First-principles data

DFT-HSE06 run on Rb2CuAuC4 (space group Pmmm), at 1 GPa finished: calculated smallest direct gap = 2.948 eV
DFT-PBEsol run on Gd₂Si₂O₇ (space group C2/m) finished: shortest distance from O to its first shell of neighbours = 1.631 Å, longest distance from O to its first shell of neighbours = 1.645 Å
DFT-HSE06 run on NdCuSi (space group P6₃/mmc) finished: magnetic moment = 1.01 μB per atom
PET-OMAD-S (machine-learned potential) run on Cu₃Zn (space group I4/mmm) finished: volume = 11.8 Å³ per atom